H-elimination step cyclo[CH2CH2CH2CH2CH2CH2CH2CH2]* → cyclo[CH2CH2CH2CH2CH2CH2CH2CH]* + H* on an Ru(0001) slab; r2SCAN+rVV10//rev-vdW-DF2 (remark: the same calculation in rev-vdW-DF2 missed its lab check); intrinsic activation energy of the surface step, from the adsorbed reactant 0.75 eV; transition-state level on the energy profile, with the gas-phase reactant as zero -0.37 eV
OOH(ads) → OH(ads) + O(ads) on the Cu(111) surface; r2SCAN+rVV10//rev-vdW-DF2 (remark: the same calculation in rev-vdW-DF2 missed its lab check); intrinsic activation energy of the surface step, from the adsorbed reactant 0.02 eV
the reaction C2H5* → CH3CH* + H* on Al-terminated Al3Ti(110); rev-vdW-DF2 (remark: this method missed its lab check); intrinsic activation energy of the surface step, from the adsorbed reactant 1.03 eV
the reaction Mo((CH3)3CN)2(N(CH3)2)2* → Mo((CH3)3CN)2(CH3NCH2)(N(CH3)2)* + H* on Mo(110) precovered with 3.4 N(CH3)2 per nm², 1.75 nm² cell; r2SCAN+rVV10//rev-vdW-DF2 (remark: the same calculation in rev-vdW-DF2 missed its lab check on clean surfaces' barriers; the layer rearranges into a higher form than its reference, and a lower one may exist); intrinsic activation energy of the surface step, from the adsorbed reactant 0.49 eV; transition-state level on the energy profile, with the gas-phase reactant as zero -0.20 eV
the reaction NiCp2* → Ni(cyclo[CCHCHCHCH])(Cp)* + H* on Si-terminated NiSi2(111); rev-vdW-DF2 (remark: this method missed its lab check); intrinsic activation energy of the surface step, from the adsorbed reactant 1.10 eV; transition-state level on the energy profile, with the gas-phase reactant as zero -0.13 eV
isomerization of cyclic C5* to CCCCC* over Ir(111), ring-C5: a ring of bare carbon atoms; RPBE//rev-vdW-DF2; intrinsic activation energy of the surface step, from the adsorbed reactant 0.20 eV
the reaction RuCl(CO)2* → RuCl(CO)* + CO* on Al-terminated RuAl(100); optB88-vdW//rev-vdW-DF2 (remark: the same calculation in rev-vdW-DF2 missed its lab check); intrinsic activation energy of the surface step, from the adsorbed reactant 1.56 eV
*Rh(CH2CHCHCH2) → *Rh + *CH2CHCHCH2 on Rh(211); RPBE//rev-vdW-DF2 (remark: the saddle is mainly another motion than the bond's breaking); intrinsic activation energy of the surface step, from the adsorbed reactant 0.41 eV